DFT results

WC run on Pb4As2O [No. 107] (remark: doubtful: it includes the strain energy of another functional's geometry) finished: formation enthalpy = -0.2 eV per atom
AM05 run on LaZrN2 [R-3m] finished: average DOS within approximately ±0.2 eV of the Fermi level = 0.272 states/eV per atom, avg. Fermi velocity vF = 7.319 10⁵ m/s
AM05 run on Y3Sb2Te [No. 164] finished: average DOS within approximately ±0.2 eV of the Fermi level = 0.308 states/eV per atom
r²SCAN-L run on Rh3Zn2Bi [No. 164] finished: atomic volume = 16 Å^3/atom
GGA-PBEsol run on Hf3Ti2In3 [No. 71] (remark: without LO-TO splitting) finished: highest-frequency Γ mode without LO–TO splitting = 240 cm⁻¹
r²SCAN+rVV10+SOC run on SrMg6Zn4 [No. 187] finished: calculated Eg = 0.0 eV
MS-B86bl run on MnIrCoAl [P4/nmm], +1.6% uniaxial strain along [001] finished: average DOS within approximately ±0.2 eV of the Fermi level = 0.611 states/eV per atom, spin polarisation near the Fermi level = 70.95 %, highest spin magnetic moment among all atomic sites = 3.183 Bohr magnetons
PET-MAD-S 1.6 (machine-learned potential) run on Na2AgPS4 [No. 82] finished: atomic volume = 22 Å^3/atom
PBEsol+DMFT run on Ti3Ga4 [No. 71] finished: highest long-lived on-site d-electron moment in the paramagnetic (PM) phase = 0.139 Bohr magnetons, largest instantaneous d-shell moment m_inst = 1.666 Bohr magnetons, quasiparticle mass enhancement = 1.194
LDA run on C2H6Cl5SeTa [No. 36], under +2.25% shear between [001] and [100] (remark: doubtful: the cell may not be fully relaxed) finished: hole effective mass mh* harmonically averaged over directions = 4.195 m0
GGA-PBEsol run on Pd2AuCuSn4 [P-3m1] finished: frequency of the lowest Γ-point optical mode (negative values denote imaginary frequencies) = 58.73 cm⁻¹
r²SCAN run on FeCo2PtN [No. 123], at 3 GPa finished: magnetization M = 1.3 μ_B/atom
HSE run on Ca2TiO4 [No. 139] finished: atomic volume = 12 Å^3/atom
r²SCAN run on CsNa2TaSe3O [No. 8] finished: atomic volume = 29 Å^3/atom
r²SCAN+D3(BJ) run on C7H7Cl2CuN7 [No. 2], at 3 GPa finished: highest spin magnetic moment among all atomic sites = 0.594 Bohr magnetons
OFR2 run on Zr12AlSi5C6 [No. 189], lattice fixed to that of Nb12AlSi5C6 finished: average DOS within approximately ±0.4 eV of the Fermi level = 0.331 states/eV per atom
GGA-PBEsol run on CoAl6Ge2 [No. 189], P-62m-ordered, unlike-pair fraction 42% finished: formation enthalpy = 0.0 eV per atom
GGA-PBEsol run on zinc-blende cobalt mononitride, (110)-plane biaxial strain: -2% finished: average DOS within approximately ±0.2 eV of the Fermi level = 0.704 states/eV per atom, avg. Fermi velocity vF = 4.990 10⁵ m/s, strain-induced change in total energy = 6.514 meV per atom, average in-plane normal stress (+ tensile, − compressive) = -5.205 GPa
EAM (force field) run on MoPt4Ni4 [No. 139] finished: polycrystalline shear modulus in the Voigt-Reuss-Hill approximation = 47.83 GPa, Hill Young's modulus EH = 133.1 GPa, stiffness matrix element C11 = 304.1 GPa, stiffness matrix element C12 = 111.7 GPa, stiffness matrix element C13 = 184.5 GPa, stiffness matrix element C33 = 272.4 GPa
PET-OMAD-S (machine-learned potential) run on orthorhombic GeS [Pnma] (remark: doubtful: it includes the strain energy of another functional's geometry) finished: energy relative to the rock-salt phase = -26.00 meV per atom
PET-MAD-S 1.6 (machine-learned potential) run on MgSnSe2 [P-6m2] finished: stiffness matrix element C11 = 55.27 GPa, stiffness matrix element C12 = 57.95 GPa, stiffness matrix element C13 = 21.48 GPa, stiffness matrix element C33 = 99.85 GPa, stiffness matrix element C44 = 18.95 GPa
r²SCAN run on V4ZnC2As [P-6m2], +0.75% uniaxial strain along [11-20] finished: mean transverse normal strain = -0.184 %
r²SCAN run on La3IrNi2Pb3 [No. 189], (0001)-plane biaxial strain: -1.5% finished: average DOS within approximately ±0.2 eV of the Fermi level = 0.452 states/eV per atom, strain-induced change in total energy = 4.246 meV per atom, average in-plane normal stress (+ tensile, − compressive) = -1.944 GPa
r²SCAN+rVV10 run on dinickel trisulfide (Ni2S3) [No. 166], at 4.5 GPa finished: unit-cell parameter a = 3.334 Å, lattice constant c = 43.97 Å, ρ = 5.028 g/cm³, mean NN distance = 2.197 Å
r²SCAN run on PdPt3Si4 [No. 6] finished: atomic volume = 15 Å^3/atom
rev-vdW-DF2 run on Hf2WS2Se4 [No. 156], under uniaxial strain of -1.2% in the [1-100] direction finished: atomic volume = 23 Å^3/atom
MS1 run on Ba2SrIn3Si3H3 [No. 146] finished: formation enthalpy = -0.4 eV per atom
GGA-PBEsol run on Ga5Al2Sb7 [I-4m2], +2.4% uniaxial strain along [001] (remark: doubtful: the gap is so narrow that the bands may be inverted) finished: electron effective mass = 0.02 m0
PET-OMat-S (machine-learned potential) run on CsNaLiNiO2 [I-4m2] (remark: without LO-TO splitting) finished: highest-frequency Γ mode without LO–TO splitting = 608 cm⁻¹
r²SCAN run on MnPd2Al4 [No. 166], lattice fixed to that of MnNi2Al4 finished: average DOS within approximately ±0.2 eV of the Fermi level = 0.459 states/eV per atom, spin polarisation near the Fermi level = -50.37 %, highest spin magnetic moment among all atomic sites = 3.023 Bohr magnetons
mBEEF run on Ir4Rh5Ni [P4/mmm], -0.5% uniaxial strain along [001] finished: average DOS within approximately ±0.2 eV of the Fermi level = 1.136 states/eV per atom
r²SCAN run on Hf2ZrTiO8 [I-42m] finished: atomic volume = 11 Å^3/atom